| Compound | Functional | Valence band offset ΔEv (positive if lower in InP) [eV] | Conduction band offset ΔEc (positive if lower in InP) [eV] |
|---|---|---|---|
| Fm-3m MgO(100) on F-43m InP(100) | r²SCAN+rVV10 with HSE06 band edges | -2.34 | 2.97 |